Computed values

Calculations on orthorhombic NiBaO2(100) in Cmcm, #63 (8.4 Å film) with PBEsol+U (remark: doubtful: it includes the strain energy of another functional's geometry) yield a γ_surf of 1.50 J/m². With r2SCAN+D3(BJ), we obtain for monoclinic AlGaInP3(010) in Cc, #9 (5.9 Å film) a γ_surf of 1.11 J/m². With BEEF-vdW, we obtain for trigonal InBSb2(11-20) in P3m1, #156 (6.1 Å film) a γ_surf of 0.04 J/m². With DFT-PBEsol, we obtain for the (010) surface of Au2Cu in Pnma (8.0 Å film) a γ_surf of 1.31 J/m². Calculations on monoclinic CdMgSe2(010) in Cm, #8 (4.3 Å film) with DFT-r2SCAN yield a γ_surf of 0.39 J/m². With HSE03, we obtain for tetragonal Au5Pd4(100) in I4/mmm, #139 (8.5 Å film) (remark: doubtful: it includes the strain energy of another functional's geometry) a γ_surf of 1.40 J/m². Calculations on TiNi martensite(100) (5.6 Å film) with DFT-PBEsol yield a γ_surf of 2.35 J/m². With BLYP+SOC, we obtain for the (10-11) surface of AlB2-type CrB2 in P6/mmm (3.9 Å film) (remark: doubtful: it includes the strain energy of another functional's geometry) a γ_surf of 0.94 J/m².